With ωB97X-D3(BJ), we obtain for the gas-phase reaction Si(CH3)3(NHSi(CH3)3) + cyclo[NHSiH2NHSiH2] → Si(CH3)3(cyclo[NSiH2NHSiH2]) + Si(CH3)3(NH2) (second reactant: a molecular model of a silazane ring of two Si; surface modeled: silicon nitride) (remark: a structure keeps a stray imaginary mode) a S(products) − S(reactants) at 298 K and 1 bar of 31.6 J/(mol K) and a reaction zero-point energy change ΔE$_{ZPE}$ of -0.4 kJ/mol. With ωB97X-D3(BJ), we obtain for the gas-phase reaction Ru(C2H5)Cp(CO) + Si(OH)(NH2)3 → RuH(OSi(NH2)3)(C2H5)Cp(CO) (second reactant: a molecular model of a silanol on nitride; surface modeled: silicon nitride) (remark: a species has a lower, rearranged form) a S(products) − S(reactants) at 298 K and 1 bar of -191.3 J/(mol K) and a reaction zero-point energy change ΔE$_{ZPE}$ of 3.4 kJ/mol.